HSE06+D3(BJ) predicts that a sheet of BiSbOS2 has a calculated band gap of 2.53 eV.
PBE0@PBE gives YIn2N3(010) surface (Immm, no. 71) (film 4.8 angstroms in thickness) a calculated band gap of 2.03 eV.